First-principles data

Experimentally, MgCl2 (R-3m) has a band gap of 9.2 eV. magnesium dichloride (space group No. 229) was studied in HSE06 hybrid DFT, where its calculated bandgap energy equals 3.60 eV.

Within HSE06 hybrid DFT, Al5 Sb3 Te3 (space group No. 25) is found to have a calculated bandgap energy of 1.48 eV.

ZrTi7Sn16O32 (space group I222) was studied in r²SCANh, where its calculated bandgap energy equals 1.94 eV.

Within HSE06 hybrid DFT, Ge1 O4 Sn1 (space group No. 65) is found to have a calculated bandgap energy of 3.01 eV.

Sc12Al11AsN24 (space group Pm) was studied in HSE06 hybrid DFT, where its calculated bandgap energy equals 2.50 eV.

In experiments on IrAs2 (P21/c), the optical gap is 1.0 eV (arsenopyrite type, powder, 298 K, approximate value, diffuse reflectance). Within HSE06 hybrid DFT, iridarsenite (iridium diarsenide) is found to have a calculated bandgap energy of 1.35 eV.

barium titanium oxide (Ba3Ti2O7) (space group No. 42) was studied in HSE06 hybrid DFT, where its calculated bandgap energy equals 4.00 eV.

cobalt germanide (Co3Ge2) (space group No. 166) was studied in r2SCAN meta-GGA, where its calculated bandgap energy equals 0.00 eV.

Within r2SCAN meta-GGA, the Ca-Pt-Cu-Zn compound CaPtCuZn4 (space group No. 65) is found to have a calculated bandgap energy of 0.00 eV.

Within r2SCAN meta-GGA, titanium tin phosphide (Ti6Sn2P) (space group No. 189) is found to have a calculated bandgap energy of 0.00 eV.

Al1 Cu1 S1 Te1 (space group No. 24) was studied in HSE06 hybrid DFT, where its calculated bandgap energy equals 1.77 eV.

Within HSE06 hybrid DFT, Ge4 Lu6 O17 (space group No. 13) is found to have a calculated bandgap energy of 5.38 eV.

Within r²SCANh, Hg4 Mg7 S16 Sn1 Zn4 (space group No. 82) is found to have a calculated bandgap energy of 0.93 eV.

When Ca2SnO4 (Pbam) is measured, the band gap is 5.05 eV. Ca2SnO4 (space group P4122) was studied in HSE06 hybrid DFT, where its calculated bandgap energy equals 4.61 eV.

Within r2SCAN meta-GGA, Th2Zr3Si4 (space group P21/c) is found to have a calculated bandgap energy of 0.00 eV.

Within HSE06 hybrid DFT, Bi24RuAs7S48 (space group P1) is found to have a calculated bandgap energy of 1.27 eV.

Within OFR2, the Ni-Ru compound Ni7Ru (space group No. 225) is found to have a calculated bandgap energy of 0.00 eV.

Within GW (G0W0 from r²SCAN), silicon(IV) sulfide (space group No. 186) is found to have a calculated bandgap energy of 2.52 eV.

Within DD-RSH-CAM with spin-orbit coupling, mercury cadmium oxide (HgCd2O3) (space group No. 166) is found to have a calculated bandgap energy of 2.02 eV.

Within r²SCAN+rVV10, IrMoSb4C6O6F26 (space group P1) is found to have a calculated bandgap energy of 0.83 eV.

Within DD-RSH-CAM, O6 Pb2 Sb1 Tm1 (space group No. 15) (remark: 4f levels left out) is found to have a calculated bandgap energy of 4.59 eV.

Within r2SCAN meta-GGA, Zr2Fe3Al (space group P63/mmc) is found to have a calculated bandgap energy of 0.00 eV.

When InSb (F-43m) is measured, the band gap is 0.18 eV (cubic, 300 K). zincblende indium(III) antimonide was studied in evGW0, where its calculated bandgap energy equals 0.57 eV.

Within r2SCAN meta-GGA, yttrium aluminum selenide (Y4AlSe2) (space group No. 139) is found to have a calculated bandgap energy of 0.00 eV.